{"compound": "porous carbon-doped oxide (SiCOH) with a methyl-to-silicon ratio of 2:3 (Si27C18O45H54 supercell)", "system": "one CO molecule", "method": "r2SCAN+rVV10", "remark": "not checked against measurements; the glass is a bond-switching model", "solution energy at the most stable site (relative to the free gas, negative if bound, median of 5 cells) [eV]": -0.23, "zero-point-corrected solution energy at the lowest-energy site (gas-phase reference, negative when bound, median over 5 cells) [eV]": -0.21}
{"compound": "organosilicate glass (SiCOH) with CH3/Si = 1 (Si22C22O33H66 model)", "system": "one Ar atom", "method": "PBE0-D3(BJ) on r2SCAN+rVV10 geometries", "remark": "not checked against measurements; the glass is a bond-switching model", "solution energy at the most stable site (relative to the free gas, negative if bound, median of 5 cells) [eV]": -0.16}
{"compound": "HfSiO4 in the amorphous state", "system": "one Ne atom", "method": "rev-vdW-DF2 on r2SCAN+rVV10 geometries", "remark": "not checked against measurements; a learned potential made the glass", "solution energy at the most stable site (relative to the free gas, negative if bound, median of 5 cells) [eV]": -0.12}
{"compound": "Si40O70 model of amorphous SiOₓ with x = 1.75", "system": "one H2 molecule", "method": "rev-vdW-DF2 on r2SCAN+rVV10 geometries", "remark": "not checked against measurements; the glass is a bond-switching model", "solution energy at the most stable site (relative to the free gas, negative if bound, median of 5 cells) [eV]": -0.14}
{"compound": "amorphous SiBCN with 8 at.% H (Si28B24N54C8H10 model)", "system": "one H2 molecule", "method": "r2SCAN+rVV10", "remark": "not checked against measurements; the glass is a bond-switching model; for the intact gas, which may also react with the glass", "solution energy at the most stable site (relative to the free gas, negative if bound, median of 5 cells) [eV]": -0.18, "zero-point-corrected solution energy at the lowest-energy site (gas-phase reference, negative when bound, median over 5 cells) [eV]": -0.11}
{"compound": "a-BN with sp² hybridization", "system": "one H2 molecule", "method": "PBE0-D3(BJ) on r2SCAN+rVV10 geometries", "remark": "not checked against measurements; the glass is a bond-switching model; for the intact gas, which may also react with the glass", "solution energy at the most stable site (relative to the free gas, negative if bound, median of 5 cells) [eV]": -0.16}
{"compound": "amorphous SiO2 of ordinary density, built by bond switching", "system": "one He atom", "method": "r2SCAN+rVV10", "remark": "the glass is a bond-switching model", "solution energy at the most stable site (relative to the free gas, negative if bound, median of 5 cells) [eV]": -0.04, "zero-point-corrected solution energy at the lowest-energy site (gas-phase reference, negative when bound, median over 5 cells) [eV]": -0.03}
{"compound": "amorphous Si2N2O", "system": "one triplet O2 molecule", "method": "r2SCAN+rVV10", "remark": "not checked against measurements; a learned potential made the glass; the search can miss sites where the gas takes an electron or reacts", "solution energy at the most stable site (relative to the free gas, negative if bound, median of 5 cells) [eV]": -0.03, "zero-point-corrected solution energy at the lowest-energy site (gas-phase reference, negative when bound, median over 5 cells) [eV]": 0.01}
{"compound": "GeS2 in the amorphous state", "system": "one Ar atom", "method": "rev-vdW-DF2 on r2SCAN+rVV10 geometries", "remark": "not checked against measurements; a learned potential made the glass", "solution energy at the most stable site (relative to the free gas, negative if bound, median of 5 cells) [eV]": -0.17}
{"compound": "borophosphosilicate glass with three B and two P to 14 Si (modelled as Si28B6P4O75)", "system": "one Ne atom", "method": "r2SCAN+rVV10", "remark": "not checked against measurements; the glass is a bond-switching model", "solution energy at the most stable site (relative to the free gas, negative if bound, median of 5 cells) [eV]": -0.16, "zero-point-corrected solution energy at the lowest-energy site (gas-phase reference, negative when bound, median over 5 cells) [eV]": -0.15}
{"compound": "a-SiCN:H (21 at.% H, Si46N32C26H28)", "system": "one Ar atom", "method": "rev-vdW-DF2 on r2SCAN+rVV10 geometries", "remark": "not checked against measurements; the glass is a bond-switching model", "solution energy at the most stable site (relative to the free gas, negative if bound, median of 5 cells) [eV]": -0.24}